GaN (gallium(III) nitride), (Cd_Ga + F_N) complex, defect charge 0, electron spin 1/2, point symmetry ~C1 by r2SCAN on HSE06 geometries (remark: this charge is never the stable one) => total spin population on the Cd atoms 0.10 electrons, total spin population on the F atoms 0.12 electrons, total spin population on the Ga atoms 0.40 electrons, total spin population on the N atoms 0.39 electrons